Q: What does SevenNet-0 (machine-learned potential) give for NaCuZrTe$_{3}$ in Cmcm (remark: without LO-TO splitting)?
A: The highest Γ-point phonon frequency is 157 cm-1.

Task: estimate the PET-OMAD-S (machine-learned potential) result for BaAl4 in I4/mmm (remark: without LO-TO splitting).
Answer: highest Γ-point phonon frequency 324 cm-1